delta-titanium hydride (space group Fm-3m) (at 6 GPa) was studied in DFT (PBE), where its lowest optical phonon frequency at Γ (imaginary shown as negative) equals 1170 cm-1.
Within DFT (PBEsol), Tl3NbS2Se2 (space group Fmm2) is found to have an electron band mass of 0.71 m0.